* Ba2 Bi1 Ca2 Sb1 Se1 (I4mm): HSE12 calculated electronic band gap 1.17 eV
* Cr1 Si2 (Fddd), +3.38% shear strain between [010] and [100]: DFT-HSE06 (remark: doubtful) calculated electronic band gap 0.68 eV [expt.: unstrained Cr1 Si2 (hexagonal): band gap 0.35 eV (indirect, optical measurements)]
* Co1 Fe3 (Immm), +3% biaxial strain in the (010) plane: BEEF-vdW calculated electronic band gap 0.00 eV
* Ag8 Ti1 Zr1 (C2/m): DFT-HSE06 calculated electronic band gap 0.00 eV
* Al2 Cd2 Se3 Te2 (P3̄m1), +3% biaxial strain in the (0001) plane, other dimensions held: r2SCAN+D4 calculated electronic band gap 1.49 eV
* Ga4 Hg1 In1 Se8 (P4̄2m), +0.5% biaxial strain in the (001) plane: DFT-PBEsol calculated electronic band gap 0.00 eV
* Br1 Li1 O2 (Cmcm): HSE06+D3(BJ) calculated electronic band gap 3.37 eV
* Ir3Co4 (R3m), -2% uniaxial strain along [1-100]: HSEsol calculated electronic band gap 0.00 eV